First-principles data

Ga3AlN4 (I-42m) by r²SCAN → volume per atom 11.1 Å³/atom
AgTa2Se4 (Pmm2) by r²SCAN → calculated smallest direct band-gap energy E_g,dir 0.38 eV
NaLa2SbO6 (P21/c) by r²SCAN+U → bulk elastic modulus 105 GPa
LaYCuPO2 (P63mc) by r²SCAN → volume per atom 16.6 Å³/atom
PbS (lead monosulfide) (Pnma) by r²SCAN+rVV10 → formation energy per atom -0.66 eV per atom [observed: PbS (Fm-3m): formation enthalpy -100 kJ/mol, or -0.518 eV/atom (298 K)]
BiHgO2Cl (P21/m) by r²SCAN+D4 → energy above the convex hull of competing phases 26 meV/atom
Co2BeAl (Fm-3m) by r²SCAN → rigidity modulus 132 GPa, E-modulus 325 GPa
Na3Sb3O6(AsO4)2 (P21/c) by r²SCAN → volume per atom 12.8 Å³/atom
PdSe2 (C2/c) by r²SCAN+rVV10 → mass density 7.17 g/cm3, energy above the convex hull of competing phases -47 meV/atom, cohesive energy of the solid 3.61 eV per atom, total DOS at the Fermi energy 0.04 per eV per atom [observed: PdSe2 (distorted pyrite-type orthorhombic, Pbca): density 6.77 g/cm³]
BiNiFeSbS2 (P21), (001) surface by RPBE → E_ads(H) from RPBE 0.19 eV
HfTaNbC3 (C2/c) by r²SCAN → mass density 11.69 g/cm3, energy above the convex hull of competing phases 4 meV/atom, cohesive energy of the solid 8.10 eV per atom, total DOS at the Fermi energy 0.27 per eV per atom
Nb2CoAl3 (P4/mmm) by r²SCAN (remark: the magnetic order is undecided) → maximum local magnetic moment 0.82 μB, saturation magnetization 0.00 T, unsigned degree of spin polarisation at E_F 0.00 %, energy advantage of parallel spin alignment over the best alternative arrangement -4 meV per magnetic atom
Ba2Sc2O5 (Pbcm) by r²SCAN → volume per atom 16.3 Å³/atom
Th4Ir3 (I-43d) by r²SCAN (remark: with spin-orbit coupling) → energy above the convex hull of competing phases 54 meV/atom
Na3ScCl6 (R-3) by r²SCAN+rVV10 → position of the hole polaron level relative to the valence band edge 3.11 eV, self-trapping energy of the hole polaron 1.25 eV
Cu4S3 (P63/m), (10-11)-oriented surface by r²SCAN → work function φ 5.53 eV
Sc3Zn3N (Fd-3m) by r²SCAN → bulk elastic modulus 112 GPa
LiBO2 (I-42d) by r²SCAN → bulk elastic modulus 172 GPa
Sc3Rh5B2 (P4/mbm) by r²SCAN → calculated band gap E_g 0.00 eV
Y3Pt5Se (P4/nmm) by r²SCAN → elongation of the equilibrium crystal shape 1, flatness of the minimum-surface-energy crystal shape 3.63, surface area fraction of the dominant form on the equilibrium crystal shape 64 %, weighted surface energy γ̄ (Wulff shape) 0.72 J/m², E_f of a 5 nm nanoparticle -1.175 eV per atom, Wulff shape sphericity Ψ 0.70
Ba2HfSe2S2 (I4/mmm), (001)-oriented surface by r²SCAN+rVV10 → semilocal IP 4.84 eV, χ (semilocal DFT) 3.91 eV
Pt5Ga3 (Pmmm) by r²SCAN → mass density 16.49 g/cm3, cohesive energy of the solid 5.13 eV per atom, total DOS at the Fermi energy 0.242 per eV per atom
NiZn2 (Cmm2), (001)-oriented surface by RPBE (remark: on the Ni side of (001), C next to Ni, O to Ni and Zn) → RPBE activation energy for CO2 dissociation from the gas phase 0.90 eV, E_TS for CO2 dissociation in RPBE 0.90 eV
SnMo2O8 (P-31c) by r²SCAN+rVV10 → formation energy per atom -2.00 eV per atom